First-principles data

Calculations on ZrSnS3Se [Pmn21] with HSE06+D3 yield a calculated smallest direct gap of 1.581 eV. Calculations on a magnesium substitutional on titanium in tetragonal STO [I4/mcm] (1 in 8) with r²SCAN (remark: doubtful) yield a net spin moment of the cell of 0.313 μB and a largest spin moment on one atom of 0.042 μB.